We ran r²SCAN+rVV10 on a freestanding (001)-oriented monoclinic HfO2 (P21/c) thin film with a thickness of 6 cation layers (2 × 1 lateral supercell, no passivation, Nd_Hf ×2 and V_O ×1 per 53 Å² cell, dopants in the mid-slab layers) (remark: not checked against measurements; the doped film is only metastable) and found that its mean Nd ECoN is 6.6, its average Nd bond length is 2.367 Å, its average Bader charge of Nd is 2.17 e, its shortest Nd–Nd distance is 5.99 Å, its shortest Nd–V_O distance is 1.89 Å and its average bond vector change in regions remote from the dopants is 0.10 Å.